orthorhombic Sr3PtAl2InSi2 in #38 / rMS-RPBEl / calculated E_g 0.0 eV
orthorhombic Zr3Co4Ge2Si2 in #71 / r2SCAN+rVV10 / DOS near E_F (about ±0.4 eV) 0.628 states/eV per atom